First-principles data

Calculations on an O atom (bonded to 3 Ga; 2.83 Å from the defect) at an O vacancy holding one H (charge +1; as H on metal; the missing O was bonded to 3 Ga; nearest metals Ga at 1.9 Å, Ga at 1.9 Å, Ga at 2.2 Å, Ga at 3.2 Å and Ga at 3.4 Å) in Ga2O3 with an amorphous structure with r²SCAN (remark: such values missed their lab check; a learned potential made the glass) yield a C_Q(¹⁷O) of 5.44 MHz and a quadrupolar asymmetry of 0.46.
With HSE06 on r2SCAN geometries, we obtain for an O atom (bonded to 1 In and 2 Ga; 2.99 Å from the defect) at interstitial H (charge -1; as a hydroxyl; nearest metals Ga at 2.5 Å, Zn at 2.7 Å, In at 2.7 Å, Ga at 3.0 Å and In at 3.0 Å) in amorphous In-Ga-Zn-O (In:Ga:Zn = 1:4:1) (remark: such values missed their lab check; a learned potential made the glass; it may ionize in a larger cell; metals trap two of the electrons, and in HSE06 such forms are almost never as stable as charge +1; includes a lasting rearrangement of the glass) a C_Q(¹⁷O) of 4.55 MHz.
With LAK on r2SCAN geometries, we obtain for an O atom (bonded to 3 In; 2.58 Å from the defect) at an O vacancy holding one H (charge +1; as H on metal; the missing O was bonded to 4 In; nearest metals In at 1.9 Å, In at 2.1 Å, In at 2.4 Å, In at 2.6 Å and In at 3.3 Å) in amorphous oxide of In and Zn in the atomic ratio 2:1 (remark: such values missed their lab check; a learned potential made the glass) a C_Q(¹⁷O) of 4.06 MHz.
With r²SCAN, we obtain for an O atom (bonded to 3 In; 3.97 Å from the defect) at an O vacancy (charge +2; the missing O was bonded to 3 In and 1 Zn; nearest metals Zn at 1.3 Å, In at 2.3 Å, In at 2.4 Å, In at 2.9 Å and Zn at 3.2 Å) in amorphous oxide of In and Zn in the atomic ratio 5:1 (remark: such values missed their lab check; a learned potential made the glass; includes a lasting rearrangement of the glass) a C_Q(¹⁷O) of 4.94 MHz and a quadrupolar asymmetry of 0.46.
With HSE06 on r2SCAN geometries, we obtain for an O atom (neighbours Zn at 1.98 Å (which has 4 O), Zn at 1.98 Å (4 O), Zn at 2.09 Å (4 O), In at 2.10 Å (5 O); 2.54 Å from the defect) at an O vacancy (charge +2; the missing O was bonded to 1 In, 1 Ga and 2 Zn; nearest metals Zn at 2.1 Å, Zn at 2.3 Å, In at 2.4 Å, Ga at 2.4 Å and Zn at 3.3 Å) in amorphous In-Ga-Zn-O (In:Ga:Zn = 2:1:3) (remark: such values missed their lab check; a learned potential made the glass) a C_Q(¹⁷O) of 4.22 MHz and a quadrupolar asymmetry of 0.48.
With r²SCAN, we obtain for an O atom (bonded to 2 Ga and 1 Zn; 3.17 Å from the defect) at an O vacancy (charge 0; the missing O was bonded to 2 Ga and 1 Zn; nearest metals Zn at 1.5 Å, Ga at 1.6 Å, Ga at 1.8 Å, Ga at 3.1 Å and Ga at 3.3 Å) in amorphous oxide of Ga and Zn in the atomic ratio 2:1 (remark: such values missed their lab check; a learned potential made the glass) a C_Q(¹⁷O) of 5.24 MHz and a quadrupolar asymmetry of 0.66.
With HSE06 on r2SCAN geometries, we obtain for an O atom (bonded to 1 In and 2 Ga; 3.56 Å from the defect) at interstitial H (charge -1; as a hydroxyl; nearest metals Ga at 2.6 Å, In at 2.7 Å, Ga at 2.8 Å, Ga at 2.9 Å and Ga at 3.2 Å) in amorphous oxide of In and Ga in the atomic ratio 1:5 (remark: such values missed their lab check; a learned potential made the glass; metals trap two of the electrons, and in HSE06 such forms are almost never as stable as charge +1; includes a lasting rearrangement of the glass) a C_Q(¹⁷O) of -4.16 MHz.
Calculations on an O atom (bonded to 1 In and 2 Ga; 3.34 Å from the defect) at interstitial H (charge -1; as a hydroxyl; nearest metals Ga at 2.4 Å, In at 2.5 Å, In at 2.6 Å, Ga at 3.1 Å and In at 3.2 Å) in amorphous oxide of In and Ga in the atomic ratio 1:1 with HSE06 on r2SCAN geometries (remark: such values missed their lab check; a learned potential made the glass; metals trap two of the electrons, and in HSE06 such forms are almost never as stable as charge +1; includes a lasting rearrangement of the glass) yield a C_Q(¹⁷O) of 6.60 MHz.
With LAK on r2SCAN geometries, we obtain for an O atom (bonded to 1 In, 1 Ga and 2 Zn; 2.81 Å from the defect) at an O vacancy holding one H (charge -1; as H on metal; the missing O was bonded to 2 In and 1 Zn; nearest metals In at 1.8 Å, In at 1.9 Å, Zn at 2.2 Å, Ga at 3.3 Å and Zn at 3.5 Å) in a-InGaZnO4 obtained at a quenching rate of 3 K ps⁻¹ (remark: such values missed their lab check; a learned potential made the glass; it may ionize in a larger cell; metals trap two of the electrons, and in HSE06 such forms are almost never as stable as charge +1) a C_Q(¹⁷O) of 2.45 MHz.
Calculations on an O atom (bonded to 1 Ga and 2 Zn; 3.22 Å from the defect) at an O vacancy (charge 0; the missing O was bonded to 2 Ga and 1 Zn; nearest metals Ga at 1.2 Å, Ga at 1.7 Å, Zn at 2.7 Å, Ga at 3.1 Å and Zn at 3.3 Å) in amorphous oxide of Ga and Zn in the atomic ratio 1:1 with r²SCAN (remark: such values missed their lab check; a learned potential made the glass) yield a C_Q(¹⁷O) of 4.68 MHz and a quadrupolar asymmetry of 0.51.
With r²SCAN, we obtain for an O atom (bonded to 1 Ga and 3 Zn; 2.55 Å from the defect) (the lower in coupling of 2 such) at an O vacancy with one H 2.4 Å away (charge -1; as H on metal; the missing O was bonded to 4 Zn; the metals nearest to the vacant site are Zn at 1.6 Å, Zn at 1.6 Å, Zn at 1.8 Å, Zn at 2.3 Å and Zn at 3.2 Å) in amorphous oxide of Ga and Zn in the atomic ratio 1:5 (remark: such values missed their lab check; a learned potential made the glass; the structure isn't a minimum in HSE06; it may ionize in a larger cell; metals trap two of the electrons, and in HSE06 such forms are almost never as stable as charge +1) a C_Q(¹⁷O) of 2.63 MHz and a quadrupolar asymmetry of 0.33.
With r²SCAN, we obtain for an O atom (bonded to 1 In and 3 Ga; 2.74 Å from the defect) at an O vacancy holding one H (charge +1; as H on metal; the missing O was bonded to 2 In and 1 Ga; nearest metals Ga at 1.9 Å, In at 2.7 Å, Ga at 3.0 Å, Ga at 3.2 Å and In at 3.2 Å) in amorphous In-Ga oxide (In:Ga = 1:2) (remark: such values missed their lab check; a learned potential made the glass) a C_Q(¹⁷O) of 2.50 MHz and a quadrupolar asymmetry of 0.69.
Calculations on an O atom (bonded to 1 In and 3 Zn at 1.97 to 2.21 Å) in amorphous oxide of In and Zn in the atomic ratio 1:5 (no defects, quench #4) with r2SCAN with semicore states (remark: such values missed their lab check; a learned potential made the glass) yield a C_Q(¹⁷O) of -2.28 MHz.
Calculations on an O atom (bonded to 4 In; 3.56 Å from the defect) at an O vacancy (charge +2; the missing O was bonded to 3 In and 1 Ga; nearest metals In at 2.1 Å, In at 2.2 Å, In at 2.6 Å, Ga at 2.6 Å and In at 3.6 Å) in amorphous oxide of In and Ga in the atomic ratio 3:1 with HSE06 on r2SCAN geometries (remark: such values missed their lab check; a learned potential made the glass) yield a C_Q(¹⁷O) of 2.56 MHz.
With LAK on r2SCAN geometries, we obtain for an O atom (bonded to 1 In, 1 Ga and 1 Zn at 1.83 to 2.17 Å) in amorphous In-Ga-Zn oxide (In:Ga:Zn = 1:3:6) (defect-free, quenched sample 6) (remark: such values missed their lab check; a learned potential made the glass) a C_Q(¹⁷O) of 4.41 MHz.
Calculations on an O atom (bonded to 3 In; 3.96 Å from the defect) at interstitial H (charge -1; as H on metal; nearest metals In at 1.9 Å, In at 2.7 Å, In at 2.9 Å, In at 3.1 Å and In at 3.2 Å) in In2O3 with an amorphous structure with r²SCAN (remark: such values missed their lab check; a learned potential made the glass; usually not the lowest form at this charge) yield a C_Q(¹⁷O) of 4.83 MHz and a quadrupolar asymmetry of 0.75.
With HSE06 on r2SCAN geometries, we obtain for an O atom (bonded to 3 In and 1 Ga; 2.88 Å from the defect) at interstitial H (charge -1; as a hydroxyl; nearest metals Ga at 2.5 Å, In at 2.6 Å, In at 2.7 Å, In at 3.0 Å and In at 3.2 Å) in amorphous In-Ga-Zn oxide (In:Ga:Zn = 2:3:1) (remark: such values missed their lab check; a learned potential made the glass; it may ionize in a larger cell; metals trap two of the electrons, and in HSE06 such forms are almost never as stable as charge +1) a C_Q(¹⁷O) of -2.85 MHz.
Calculations on an O atom (bonded to 1 In, 1 Ga and 1 Zn; to 1 In, 1 Ga and 2 Zn without the defect; 3.02 Å from the defect) at an O vacancy with one H 2.5 Å away (charge -1; as H on metal; the missing O was bonded to 2 In, 1 Ga and 1 Zn; the metals nearest to the vacant site are In at 1.8 Å, In at 1.9 Å, Ga at 2.3 Å, Zn at 2.5 Å and Zn at 3.7 Å) in amorphous In-Ga-Zn oxide (In:Ga:Zn = 1:3:2) with LAK on r2SCAN geometries (remark: such values missed their lab check; a learned potential made the glass; metals trap two of the electrons, and in HSE06 such forms are almost never as stable as charge +1) yield a C_Q(¹⁷O) of 3.70 MHz.
With HSE06 on r2SCAN geometries, we obtain for an O atom (bonded to 3 In and 1 Zn; 2.79 Å from the defect) at an O vacancy with one H 2.4 Å away (charge -1; as H on metal; the missing O was bonded to 1 In, 1 Ga and 2 Zn; the metals nearest to the vacant site are In at 1.7 Å, In at 1.9 Å, Ga at 2.5 Å, In at 2.5 Å and In at 3.4 Å) in amorphous In-Ga-Zn-O (In:Ga:Zn = 3:2:1) (remark: such values missed their lab check; a learned potential made the glass; it may ionize in a larger cell; metals trap two of the electrons, and in HSE06 such forms are almost never as stable as charge +1) a C_Q(¹⁷O) of -2.20 MHz.
With r2SCAN with semicore states, we obtain for an O atom (bonded to 3 In and 1 Ga at 1.87 to 2.30 Å) in amorphous In-Ga oxide (In:Ga = 2:1) (defect-free, quenched sample 7) (remark: such values missed their lab check; a learned potential made the glass) a C_Q(¹⁷O) of 3.63 MHz.
With LAK on r2SCAN geometries, we obtain for an O atom (bonded to 1 In, 2 Ga and 1 Zn at 1.85 to 2.33 Å) in amorphous In-Ga-Zn-O (In:Ga:Zn = 1:2:1) (no defects, quench #6) (remark: such values missed their lab check; a learned potential made the glass) a C_Q(¹⁷O) of 3.86 MHz.
With r2SCAN with semicore states, we obtain for an O atom (bonded to 3 In and 1 Ga at 1.94 to 2.30 Å) in amorphous In-Ga-Zn oxide (In:Ga:Zn = 4:1:1) (defect-free, quenched sample 6) (remark: such values missed their lab check; a learned potential made the glass) a C_Q(¹⁷O) of -2.39 MHz.
With r²SCAN, we obtain for an O atom (bonded to 2 Ga and 1 Zn; 2.98 Å from the defect) at an O vacancy with one H 4.0 Å away (charge -1; as H on metal; the missing O was bonded to 1 Ga and 2 Zn; the metals nearest to the vacant site are Zn at 1.4 Å, Zn at 1.7 Å, Ga at 2.1 Å, Ga at 3.1 Å and Zn at 3.2 Å) in amorphous oxide of Ga and Zn in the atomic ratio 1:2 (remark: such values missed their lab check; a learned potential made the glass; metals trap two of the electrons, and in HSE06 such forms are almost never as stable as charge +1) a C_Q(¹⁷O) of 4.88 MHz and a quadrupolar asymmetry of 0.51.
Calculations on an O atom (bonded to 3 Ga; 3.02 Å from the defect) at interstitial H (charge -1; as H on metal; nearest metals Ga at 1.5 Å, Ga at 2.5 Å, Ga at 2.8 Å, Ga at 2.9 Å and Ga at 2.9 Å) in amorphous Ga-Zn oxide (Ga:Zn = 5:1) with LAK on r2SCAN geometries (remark: such values missed their lab check; a learned potential made the glass; usually not the lowest form at this charge; includes a lasting rearrangement of the glass) yield a C_Q(¹⁷O) of 5.27 MHz.
With HSE06 on r2SCAN geometries, we obtain for an O atom (bonded to 3 In and 1 Ga; 2.77 Å from the defect) at an O vacancy (charge 0; the missing O was bonded to 3 In and 1 Zn; nearest metals In at 1.8 Å, Zn at 2.1 Å, In at 2.3 Å, In at 2.3 Å and Ga at 3.3 Å) in amorphous In-Ga-Zn-O (In:Ga:Zn = 2:1:1) (remark: such values missed their lab check; a learned potential made the glass) a C_Q(¹⁷O) of -3.11 MHz.
Calculations on an O atom (bonded to 1 In and 3 Zn; 2.78 Å from the defect) at an O vacancy holding two H (charge +2; as one H on metal and a hydroxyl; the missing O was bonded to 2 In and 2 Zn; nearest metals In at 2.1 Å, Zn at 2.1 Å, Zn at 2.4 Å, In at 2.8 Å and Zn at 3.0 Å) in amorphous oxide of In and Zn in the atomic ratio 1:2 with r²SCAN (remark: such values missed their lab check; a learned potential made the glass) yield a C_Q(¹⁷O) of -1.32 MHz and a quadrupolar asymmetry of 0.40.
Calculations on an O atom (bonded to 3 In and 1 Zn; 3.20 Å from the defect) at interstitial H (charge +1; as a hydroxyl; nearest metals Zn at 2.5 Å, Zn at 2.6 Å, In at 2.8 Å, In at 2.8 Å and In at 3.2 Å) in amorphous In-Ga-Zn-O (In:Ga:Zn = 2:1:2) with LAK on r2SCAN geometries (remark: such values missed their lab check; a learned potential made the glass; includes a lasting rearrangement of the glass) yield a C_Q(¹⁷O) of -2.40 MHz.
Calculations on an O atom (bonded to 3 In; 2.79 Å from the defect) at an O vacancy holding one H (charge -1; as H on metal; the missing O was bonded to 2 In, 1 Ga and 1 Zn; nearest metals Zn at 2.0 Å, Ga at 2.1 Å, In at 2.3 Å, In at 2.5 Å and In at 3.2 Å) in amorphous In-Ga-Zn-O (In:Ga:Zn = 3:1:1) with LAK on r2SCAN geometries (remark: such values missed their lab check; a learned potential made the glass; it may ionize in a larger cell; metals trap two of the electrons, and in HSE06 such forms are almost never as stable as charge +1) yield a C_Q(¹⁷O) of 5.20 MHz.